Compound & Space group & Theory & Real dielectric function ε$_{1}$(633 nm) & Imaginary part of the dielectric constant at a wavelength of 633 nm \\
\hline
LaCu2Zn9 & I41/amd & DFT (r2SCAN) & -8.7 & 32 \\
CaAgSn$_{2}$Se$_{4}$ (calcium silver tin selenide) & P2/m, no. 10 & r²SCAN+rVV10 & 10 & 5.5 \\
Au2 Bi1 Ge1 & R3m, no. 160 & DFT (r2SCAN) & -21 & 27 \\
Pd1 Se1 Te1 & P3m1, no. 156 & r²SCAN+rVV10 & -22 & 27 \\
Zr$_{3}$InC$_{2}$ MAX phase & - & DFT (r2SCAN) & 6.4 & 19 \\
La2AuSn3 & Fmmm & DFT (r2SCAN) & -1.2 & 17 \\
CaSc2Pd9 & R-3m & DFT (r2SCAN) & -6.2 & 19 \\
intermetallic TaNb$_{14}$Al & P4/mmm, no. 123 & DFT (r2SCAN) & -11 & 19 \\
C1 S5 Y5 & C2/m, no. 12 & DFT (r2SCAN) & 6.3 & 2.4 \\
Pd3Au2In8 & Cmmm & DFT (r2SCAN) & -8.3 & 20 \\
CaPt$_{2}$Si$_{2}$ (calcium platinum silicide) & P4/nmm, no. 129 & DFT (r2SCAN) & -8.8 & 12 \\
Sr2MgGa2 & C2/m & DFT (r2SCAN) & -2.1 & 17 \\
intermetallic AgAuZn$_{3}$ & Cmcm, no. 63 & DFT (r2SCAN) & -18 & 20 \\
intermetallic Li$_{6}$CdTl$_{5}$ & Immm, no. 71 & DFT (r2SCAN) & -25 & 7.5 \\
intermetallic Sr$_{2}$Ag$_{5}$Zn$_{4}$ & Fmmm, no. 69 & DFT (r2SCAN) & -16 & 10 \\
Pt4Sn5 & P63/mmc & DFT (r2SCAN) & -2.6 & 15 \\
Nb4GeC2As & P-6m2 & DFT (r2SCAN) & -1.1 & 18 \\
intermetallic YZn$_{2}$Sn$_{2}$ & Cmcm, no. 63 & DFT (r2SCAN) & -4.4 & 29 \\
Y$_{3}$InO (yttrium indium oxide) & I4/mmm, no. 139 & DFT (r2SCAN) & -4.2 & 15 \\
intermetallic Sr$_{4}$Pd$_{2}$Ag$_{5}$ & P2/m, no. 10 & DFT (r2SCAN) & -4.4 & 11 \\
intermetallic TiPtCu & I4mm, no. 107 & DFT (r2SCAN) & 8.8 & 16 \\
intermetallic Mg$_{5}$Rh$_{4}$Au & P4/mmm, no. 123 & DFT (r2SCAN) & -9.1 & 15 \\
YCu$_{4}$Si$_{3}$ (yttrium copper silicide) & P4/mmm, no. 123 & DFT (r2SCAN) & -2.6 & 11 \\
Sc2RhAu & P4/mmm & DFT (r2SCAN) & -4.1 & 7.4 \\